Computed values

- Br2 Cl4 Cs1 Pt1 Rb1 (space group #119): HSEsol (remark: doubtful) directional harmonic mean hole mass ⟨1/mh*⟩⁻¹ 1.413 mₑ
- N6 Sb4 Se1 (space group #58): TASK directional harmonic mean hole mass ⟨1/mh*⟩⁻¹ 2.144 mₑ
- Sr2NiWO6 (space group I4/m), -1% uniaxial strain along [001]: vdW-DF-cx (remark: doubtful) directional harmonic mean hole mass ⟨1/mh*⟩⁻¹ 0.718 mₑ
- Cd2 Nb2 O7 (space group #12): r2SCAN (remark: doubtful) directional harmonic mean hole mass ⟨1/mh*⟩⁻¹ 1.914 mₑ
- Hf1 O6 Pb2 Sr1 (space group #99): TASK (remark: doubtful) directional harmonic mean hole mass ⟨1/mh*⟩⁻¹ 0.974 mₑ
- H4 I3 N1 Sn1 (space group #146): r2SCAN directional harmonic mean hole mass ⟨1/mh*⟩⁻¹ 0.346 mₑ
- As2 Bi1 Li12 P1 (space group #44), under uniaxial strain of -2.4% in the [010] direction: r²SCAN+D4 (remark: doubtful) directional harmonic mean hole mass ⟨1/mh*⟩⁻¹ 0.437 mₑ
- Hg1 Pb1 Se2 (space group #156): PBEsol directional harmonic mean hole mass ⟨1/mh*⟩⁻¹ 0.578 mₑ
- C3H6N8 (space group #2), +1% biaxial strain parallel to (001): HISS (remark: doubtful) directional harmonic mean hole mass ⟨1/mh*⟩⁻¹ 2.819 mₑ
- Ba1 O2 Zn1 (space group #152), ε = +2% along [0001], all other strain components zero: WC directional harmonic mean hole mass ⟨1/mh*⟩⁻¹ 2.120 mₑ
- Ca1 Se3 Zr1 (space group #62), at the lattice parameters of SrZrSe3: GLLB-SC directional harmonic mean hole mass ⟨1/mh*⟩⁻¹ 0.621 mₑ
- Ba1 Ge1 Na2 S1 Se3 (space group #8), +2% biaxial strain parallel to (001), zero out-of-plane strain: PBEsol directional harmonic mean hole mass ⟨1/mh*⟩⁻¹ 1.007 mₑ, strain-induced change in total energy 3.040 meV/atom, average in-plane normal stress (+ tensile, − compressive) 1.098 GPa
- SrS (space group Pm-3m): PBEsol directional harmonic mean hole mass ⟨1/mh*⟩⁻¹ 0.406 mₑ
- I6 Na2 Pd1 (space group #148): r²SCAN+D3(BJ) directional harmonic mean hole mass ⟨1/mh*⟩⁻¹ 0.571 mₑ, G_VRH 7.85 GPa, Hill-averaged Young's modulus 20.25 GPa, c11 29.91 GPa, c12 11.69 GPa
- Cs2 I6 Th1 (space group #225): MS-B86bl (remark: doubtful) directional harmonic mean hole mass ⟨1/mh*⟩⁻¹ 1.693 mₑ
- BiAs7O12 (space group P1): LDA (remark: doubtful) directional harmonic mean hole mass ⟨1/mh*⟩⁻¹ 2.422 mₑ